DFT results

- trigonal Si2CGe (space group P3m1), under 8 GPa pressure: DFT-LDA atomic volume 13.1 A^3/atom
- luzonite Ga3AlAs4 (space group P-43m): r²SCAN lattice parameter along the a axis 5.670 Å, mass per unit volume 4.881 g cm⁻³, mean distance to the closest neighbouring atom 2.454 Å, d_min(Ga–first shell) 2.456 Å, longest center-to-vertex distance in the Ga coordination polyhedron 2.456 Å
- tetragonal Ca2HfMnBi4 (space group P-4m2): GGA-PBE net magnetization 0.36 μB/atom
- rhombohedral InGaSe2 (space group R3m), (0001) in-plane biaxial strain of -2.4%: DFT-LDA strain energy 9.808 meV atom⁻¹, average in-plane stress (tensile positive) -2.648 GPa
- tetragonal MgGe2Sn3O6 (space group P4mm): vdW-DF-cx (remark: doubtful: it includes the strain energy of another functional's geometry) formation enthalpy -1.54 eV/atom
- tetragonal BaSrZr2O6 (space group P4/mmm), (001) in-plane biaxial strain of -0.75%: GGA-PBEsol theoretical E_gap 3.23 eV
- SnPbHf2O6 (space group Amm2), +2% biaxial strain in the (010) plane: r²SCAN longest center-to-vertex distance in the Sn coordination polyhedron 2.160 Å, out-of-plane strain normal to (010) -1.492 %
- monoclinic TiMo3N4 (space group P2/m): GGA-PBE atomic volume 10.0 A^3/atom
- PbCuO2 (space group P4/mmm): MACE-MPA-0 (machine-learned potential) (remark: without LO-TO splitting) highest optical phonon frequency at Γ 453 1/cm
- rhombohedral Co3NiSi4 (space group R3), (0001) in-plane biaxial strain of -3%: WC atomic volume 10.4 A^3/atom
- tetragonal Hf3ZrSe8 (space group I-42m): GGA-PBE conduction-band effective mass 0.18 m_e
- 2H-SiGe: r²SCAN theoretical smallest direct gap 0.749 eV
- cubic FePtMn2 (space group F-43m): AM05 (remark: doubtful: it includes the strain energy of another functional's geometry) formation enthalpy 0.08 eV/atom
- monoclinic CuC5N3H4S (space group P2_1): optB88-vdW theoretical E_gap 1.31 eV
- HfZrSiN3 (space group P3m1): SevenNet-l3i5 (machine-learned potential) atomic volume 10.6 A^3/atom
- MgO (space group R-3m): GGA-PBE harmonic mean of the directional hole effective masses 1.522 m_e